DFT results

1. MgCdZn3S5 (space group R3m, No. 160): DFT-r2SCAN (remark: doubtful) mean lattice thermal conductivity at 300 K 9.517 W/(m K), lattice thermal conductivity along the c axis at 300 K 5.195 W/(m K)